crystal  space group  theory  enthalpy of formation [eV atom⁻¹]
Hg1 Sr3  Fm3̄m, cubic  PW91  -0.09